Fe5Si (P4/mmm); DFT (r2SCAN); net moment: 2.05 μB/atom
GaZrPt2 (P63/mmc, hexagonal); DFT (r2SCAN); interband ε2 (0.5 eV): 29; interband ε2 (0.75 eV): 13; interband ε2 (1 eV): 8.7; interband ε2 (1.25 eV): 18; interband ε2 (1.5 eV): 15; interband ε2 (2 eV): 9.8
InNiIO6 (P42nm, tetragonal); hybrid DFT (HSE06); calculated least direct gap: 2.57 eV; calculated band gap with spin-orbit coupling: 2.54 eV
PuLaSr2O6 (P21/c, monoclinic); hybrid DFT (HSE06); calculated least direct gap: 3.19 eV